{"formula": "monoclinic ordered ScSbSe0.5Te2.5", "sg": "Cm, monoclinic", "xc": "PBE+D3(BJ)", "formation energy [eV per atom]": -0.61}